At the r²SCAN level, SrLaN3 in C2/m shows a magnetic moment of 0.07 μB per atom.

At the r2SCAN+rVV10 level, a neutral Y-site vacancy in Y2MgPo4 in Pnma (Y-rich) shows a formation energy of 5.29 eV.